Simulation summary

Crystal  Space group  Case  Theory  Remark  Result
clean (111) facet of Cu  -  inhibitor layer of benzotriazole (bound by benzotriazole → C6H4N3* + ½ H2), lateral cell area 1.48 nm², 0.7 molecules per square nanometre  r2SCAN+rVV10  -  E_vac − E_F 4.49 eV
N(CH3)2-covered Al-terminated Al3Ti(110)  -  slab cell with a surface area of 1.4 nm²  rev-vdW-DF2  lies above a mixture of thinner and denser layers in rev-vdW-DF2  work function at a coverage of 5.0 per nm² 3.40 eV; average Bader charge per adsorbate at a coverage of 5.0 nm⁻² -0.88 e
an adlayer of MeCp on Ir(111)  -  1.61 nm² cell  rev-vdW-DF2  a forced packing, past saturation  work function at a coverage of 4.3 per nm² 3.75 eV; average Bader charge per adsorbate at a coverage of 4.3 nm⁻² -0.23 e
Mo  Im-3m  free-standing 0.73 nm thick (111) film, 8 atomic layers, with 5.8 H atoms/nm² adsorbed in an ordered layer on the top face  DFT-r2SCAN  this method missed its lab check on elements' work functions  WF (avg. of top and bottom faces) 4.06 eV
RuAl (110) surface, bare before adsorption, with 1.0 × 10¹⁴ H atoms/cm² adsorbed  -  1.00 nm² slab cell  rev-vdW-DF2//r2SCAN+rVV10  r2SCAN+rVV10 missed its lab check on level shifts; r2SCAN+rVV10's magnetism here may be an artefact  φ 4.93 eV; shift in work function (ΔΦ) caused by the surface modification 0.01 eV
AlCl adsorbed on Al-terminated θ-CuAl2(001)  -  slab cell with a surface area of 1.46 nm²  rev-vdW-DF2  -  work function at a coverage of 0.7 per nm² 4.27 eV; average Bader charge per adsorbate at a coverage of 0.7 nm⁻² -0.38 e; work function at a coverage of 2.7 per nm² 5.12 eV; average Bader charge per adsorbate at a coverage of 2.7 nm⁻² -0.13 e; work function at a coverage of 4.1 per nm² 4.93 eV; work function at a coverage of 8.2 per nm² 5.38 eV
an adlayer of atomic C on Si-terminated TiSi(210) (axes b < c < a)  -  0.97 nm² cell  rev-vdW-DF2  the surface itself rearranges; at best metastable in rev-vdW-DF2  work function at a coverage of 10.3 per nm² 4.94 eV; average Bader charge per adsorbate at a coverage of 10.3 nm⁻² -2.05 e
AlTi  P4/mmm, #123  freestanding 0.92-nm-thick (111)-oriented thin film, 4 atomic layers thick, indices refer to the four-atom unit cell  RPBE on rescaled r2SCAN geometries  this method missed its lab check on elements' work functions  electron work function 4.17 eV
pseudomorphic Os on Ti(0001)  -  1 monolayer  r2SCAN+rVV10  the slab's magnetism may be an artefact; includes a change of the substrate itself  E_vac − E_F 4.61 eV; shortest interfacial bond length to substrate Ti 2.36 Å; top-layer spin magnetic moment per atom (Hirshfeld, absolute value) 0.00 μB; first moment of the top layer's d-projected DOS relative to E_F -1.24 eV
Cr adatom on suspended graphene with a double vacancy in which 4 of the edge carbons are substituted by O  -  adsorption minimum, periodically repeated 70-atom sheet  r2SCAN+rVV10  -  work function of the face carrying the atom 3.54 eV
vanadium film strained to the in-plane lattice constant of monolayer MoS2  -  2-monolayer film  r2SCAN+rVV10  -  E_vac − E_F 3.47 eV; shortest interfacial bond length to substrate S 2.38 Å; atoms-in-molecules (AIM) charge per atom of the first layer 0.50 e; top-layer spin magnetic moment per atom (Hirshfeld, absolute value) 2.64 μB; first moment of the top layer's d-projected DOS relative to E_F 0.80 eV
coherent epitaxial Mo film on V(110)  -  2-monolayer film  r2SCAN+rVV10  the slab's magnetism may be an artefact  E_vac − E_F 4.95 eV; shortest interfacial bond length to substrate V 2.67 Å; atoms-in-molecules (AIM) charge per atom of the first layer -0.20 e; top-layer spin magnetic moment per atom (Hirshfeld, absolute value) 0.00 μB; first moment of the top layer's d-projected DOS relative to E_F -0.24 eV
surface-bound CH3CH(CH2)CH3 on the mixed Al/Ni-terminated (110) plane of NiAl  -  slab cell with a surface area of 0.94 nm²  rev-vdW-DF2  at best metastable in rev-vdW-DF2; a forced packing, past saturation  work function at a coverage of 8.5 per nm² 4.02 eV; average Bader charge per adsorbate at a coverage of 8.5 nm⁻² -0.60 e
CW  P-6m2, #187  freestanding 1.19-nm-diameter nanowire oriented along the [10-10] direction, 54 atoms/cell, cell formula W27C27  DFT-r2SCAN  this method missed its lab check on elements' work functions; magnetic here, unlike the bulk, perhaps spuriously  electron work function 4.39 eV
P/Mo5Si3(110) adlayer system with atomic P on the Si termination  -  slab cell with a surface area of 1.01 nm²  rev-vdW-DF2  -  work function at a coverage of 1.0 per nm² 5.01 eV; average Bader charge per adsorbate at a coverage of 1.0 nm⁻² -0.68 e; work function at a coverage of 4.0 per nm² 5.20 eV; average Bader charge per adsorbate at a coverage of 4.0 nm⁻² -0.81 e; work function at a coverage of 6.0 per nm² 5.10 eV; average Bader charge per adsorbate at a coverage of 6.0 nm⁻² -0.76 e
NO adlayer/HfSi(210) (Si-terminated, b < c < a)  -  slab cell with a surface area of 1.07 nm²  rev-vdW-DF2  the surface itself rearranges; at best metastable in rev-vdW-DF2  work function at a coverage of 9.4 per nm² 6.22 eV; average Bader charge per adsorbate at a coverage of 9.4 nm⁻² -1.77 e; work function at a coverage of 10.3 per nm² 6.25 eV; average Bader charge per adsorbate at a coverage of 10.3 nm⁻² -1.67 e
atomic Si on the Si-terminated CoSi2(111) surface  -  slab cell with a surface area of 1.12 nm²  rev-vdW-DF2  at best metastable in rev-vdW-DF2; lies above a mixture of thinner and denser layers in rev-vdW-DF2  work function at a coverage of 17.0 per nm² 5.08 eV; average Bader charge per adsorbate at a coverage of 17.0 nm⁻² 0.04 e; work function at a coverage of 18.8 per nm² 4.93 eV; average Bader charge per adsorbate at a coverage of 18.8 nm⁻² 0.06 e
initially bare TiN(100), after replacing 1.4 N per nm² by O  -  0.71 nm² cell  rev-vdW-DF2//r2SCAN+rVV10  -  φ 3.11 eV; shift in work function (ΔΦ) caused by the surface modification -0.07 eV
NiSi  Pnma, #62  freestanding 1.84-nm-thick (010)-oriented thin film, slab of 11 atomic layers, ordered O adlayer (3.5 atoms/nm²) on the top surface  RPBE on rescaled r2SCAN geometries  this method missed its lab check on elements' work functions  WF (avg. of top and bottom faces) 4.76 eV
coherent epitaxial Ir film on Pt(110)  -  2-monolayer film  r2SCAN+rVV10  the program warned about an electronic state; the slab's magnetism may be an artefact  E_vac − E_F 5.13 eV; shortest interfacial bond length to substrate Pt 2.88 Å; atoms-in-molecules (AIM) charge per atom of the first layer 0.06 e; top-layer spin magnetic moment per atom (Hirshfeld, absolute value) 0.36 μB; first moment of the top layer's d-projected DOS relative to E_F -2.28 eV
adlayer of RhCp on Rh(211)  -  slab cell with a surface area of 1.07 nm²  rev-vdW-DF2  -  work function at a coverage of 3.7 per nm² 3.72 eV; average Bader charge per adsorbate at a coverage of 3.7 nm⁻² -0.03 e
Os  P63/mmc  free-standing 0.48 nm diameter [10-10] nanowire, 6 atoms per repeat  PBEsol on rescaled r2SCAN geometries  this method missed its lab check on elements' work functions  electron work function 4.67 eV
N/Al(111) with 4.8 N atoms nm⁻² adsorbed on the originally clean surface  -  0.83 nm² slab cell  rev-vdW-DF2//r2SCAN+rVV10  a rebuilt layer, which a real surface needn't reach; r2SCAN+rVV10 missed its lab check on level shifts  φ 4.19 eV; shift in work function (ΔΦ) caused by the surface modification -0.05 eV
an adlayer of N(CH3)3 on Al/Sc-terminated Al3Sc(111)  -  1.16 nm² cell  rev-vdW-DF2  -  work function at a coverage of 3.4 per nm² 2.56 eV; average Bader charge per adsorbate at a coverage of 3.4 nm⁻² -0.10 e
pseudomorphic Ir on Al(110)  -  1 monolayer  r2SCAN+rVV10  the first layer mixes with or tears the substrate; includes a change of the substrate itself  E_vac − E_F 4.50 eV; shortest interfacial bond length to substrate Al 2.46 Å; top-layer spin magnetic moment per atom (Hirshfeld, absolute value) 0.00 μB; first moment of the top layer's d-projected DOS relative to E_F -2.23 eV
an adlayer of CH3C on Si-terminated TaSi2(10-12)  -  1.53 nm² cell  rev-vdW-DF2  -  work function at a coverage of 4.6 per nm² 4.18 eV; average Bader charge per adsorbate at a coverage of 4.6 nm⁻² -1.50 e; work function at a coverage of 6.5 per nm² 3.86 eV; average Bader charge per adsorbate at a coverage of 6.5 nm⁻² -1.55 e; work function at a coverage of 9.2 per nm² 3.73 eV; average Bader charge per adsorbate at a coverage of 9.2 nm⁻² -1.52 e
clean (0001) facet of Ru  -  full inhibitor layer of diethyl disulfide (bound by Et2S2 → 2 C2H5S*), lateral cell area 1.57 nm², 2.5 molecules per square nanometre  r2SCAN+rVV10  -  E_vac − E_F 2.77 eV
Cp/CoAl(110) (Al/Co-terminated)  -  slab cell with a surface area of 1.6 nm²  rev-vdW-DF2  -  work function at a coverage of 2.5 per nm² 3.88 eV; average Bader charge per adsorbate at a coverage of 2.5 nm⁻² -0.95 e; work function at a coverage of 3.1 per nm² 3.80 eV; average Bader charge per adsorbate at a coverage of 3.1 nm⁻² -1.04 e; work function at a coverage of 4.4 per nm² 4.03 eV; average Bader charge per adsorbate at a coverage of 4.4 nm⁻² -0.77 e
coherent epitaxial Al film on Zn(0001)  -  film thickness 1 ML  r2SCAN+rVV10  -  E_vac − E_F 3.93 eV; shortest interfacial bond length to substrate Zn 2.85 Å; top-layer spin magnetic moment per atom (Hirshfeld, absolute value) 0.00 μB
BH overlayer on Co(0001)  -  slab cell with a surface area of 0.85 nm²  rev-vdW-DF2  -  work function at a coverage of 21.2 per nm² 4.91 eV; average Bader charge per adsorbate at a coverage of 21.2 nm⁻² 0.07 e; work function at a coverage of 23.5 per nm² 4.56 eV; average Bader charge per adsorbate at a coverage of 23.5 nm⁻² 0.01 e
pseudomorphic Fe on bare ZrN(100)  -  2 monolayers  r2SCAN+rVV10  -  E_vac − E_F 3.80 eV; shortest interfacial bond length to substrate N 1.99 Å; atoms-in-molecules (AIM) charge per atom of the first layer -0.06 e; top-layer spin magnetic moment per atom (Hirshfeld, absolute value) 3.15 μB; first moment of the top layer's d-projected DOS relative to E_F -1.34 eV
coherent epitaxial Ni film on Ta(110)  -  2-monolayer film  r2SCAN+rVV10  -  E_vac − E_F 4.15 eV; shortest interfacial bond length to substrate Ta 2.52 Å; atoms-in-molecules (AIM) charge per atom of the first layer -0.45 e; top-layer spin magnetic moment per atom (Hirshfeld, absolute value) 1.07 μB; first moment of the top layer's d-projected DOS relative to E_F -1.79 eV